At the PBEsol level, the cation-first junction between MgCd₃Se₄ and underlying GaIn₃As₄ held at +1% strain shows an absolute strain in the barrier layer of 0.0942 %.
At the PBEsol level, AlP on Si3Ge at +1% strain, anion first shows an absolute strain in the barrier layer of 1.45 %.
At the PBEsol level, the cation-first junction between Al₄AsSb₃ and underlying GaIn₃As₄ held at +1% strain shows an absolute strain in the barrier layer of 0.0464 %.
At the PBEsol level, In4PAs3 on AlIn3As4 at +2.2% strain, cation first shows an absolute strain in the barrier layer of 1.34 %.
According to PBEsol, the cation-first junction between CdS and underlying GaAs held at +0% strain has an absolute strain in the barrier layer of 2.82 %.
According to PBEsol, the cation-first junction between Ga₃InAs₃Sb and underlying AlGa₃Sb₄ held at +1% strain has an absolute strain in the barrier layer of 5.21 %.
At the PBEsol level, the cation-first junction between AlInAs₂ and underlying GaInAs₂ held at +0% strain shows an absolute strain in the barrier layer of 0.128 %.
At the PBEsol level, the cation-first junction between Ga₃InP₄ and underlying GaAs held at −1% strain shows an absolute strain in the barrier layer of 0.999 %.
At the PBEsol level, MgZn₃Se₃Te/In₂PAs (ε = −0.3%, cation-first stacking, As–Be pairs) shows an absolute strain in the barrier layer of 2.46 %.
According to PBEsol, Al3InAs4 on Ge7Sn at +1% strain, cation first has an absolute strain in the barrier layer of 1.09 %.
At the PBEsol level, a heterojunction of CdS on Ga₃InAs₄ (strain +0%) with anion-first stacking and gallium–selenium atom pairs shows an absolute strain in the barrier layer of 0.983 %.
According to PBEsol, the cation-first junction between MgZn₂CdSe₄ and underlying Ga₃InAs₄ held at +1% strain has an absolute strain in the barrier layer of 0.0544 %.
According to PBEsol, the cation-first junction between Al₂Ga₂AsSb₃ and underlying Ga₃InP₂As₂ held at +1% strain has an absolute strain in the barrier layer of 5.05 %.
At the PBEsol level, the cation-first junction between InAs and underlying AlInSb₂ held at −1% strain shows an absolute strain in the barrier layer of 3.09 %.
According to PBEsol, the cation-first junction between Al₃InAs₃Sb and underlying AlGa₃Sb₄ held at +0% strain has an absolute strain in the barrier layer of 3.87 %.
At the PBEsol level, In4P3As on GaInAs2 at +0.25% strain, cation first shows an absolute strain in the barrier layer of 0.709 %.